Simulation summary

Calculations on O vacancy near the amorphous Al2O3/amorphous SiO2 interface (0.5 Å into the a-SiO2 from interface 1) with hybrid DFT (HSE06) (remark: one site in one model; a metastable level; the defect moves or rebonds away from this site; this method missed its lab check) yield a -1/-2 CTL referenced to the VBM of amorphous Al2O3 of 4.18 eV.